Within r2SCAN+rVV10, LaTeS (space group P4/nmm, No. 129) (spin-restricted) is found to have a V/N of 27.0 Å³/atom.

An interstitial B atom in Ba₂Ru₇O₁₈ (space group P1̄, No. 2) was studied in DFT-r2SCAN (remark: may include the filling of a band), where its interstitial boron binding energy equals 3.23 eV.

The (131) facet of Sc₆SiS₅ (space group C2/m, No. 12) was studied in DFT-r2SCAN, where its surface energy γ equals 0.69 J/m².

Within DFT-HSE06, LaIn₃S₆ (space group P2₁/m, No. 11) is found to have a calculated Eg^dir of 2.05 eV and a calculated band gap with SOC of 1.99 eV.

Within DFT-r2SCAN, Ir₃Si₄ (space group Pnma, No. 62) is found to have a mean E_vac for a set of vacancies of 1.42 eV.

Within DFT-r2SCAN, Li₃PaSe₄ (space group P2/c, No. 13) is found to have a net magnetization of 0.00 μ_B/atom.

HfBe2 (space group P6/mmm) was studied in r2SCAN+rVV10, where its calculated VBM–CBM gap equals 0.00 eV.

Within PBEsol ΔSCF, GdScO₃ (gadolinium scandium oxide) (space group Pnma, No. 62) is found to have a Stokes shift of the Ce³⁺ emission of 0.58 eV.